## SrOsO4(OH)2 (space group P1, #1), start: HSE06
G0W0 from HSE06 results
minimum direct G0W0 band gap (HSE06 starting point): 4.26 eV
G0W0 offset of the lowest direct gap above the band gap (HSE06 starting point): 0.03 eV